DFT results

compound & system & theory & remark & energy barrier with respect to the adsorbed state [eV] \\
\hline
clean TiN(100) & reaction Cu(dmap)2 → C10H23CuN2O2* + H* (by C-H scission, with the H going to the surface's N; Cu(dmap)2 = bis(1-dimethylamino-2-propoxo)copper), 1.78 nm² cell & RPBE//r2SCAN+rVV10 & r2SCAN+rVV10 missed its lab check on barriers; the adsorbed molecule has a nearly broken bond & 1.59 \\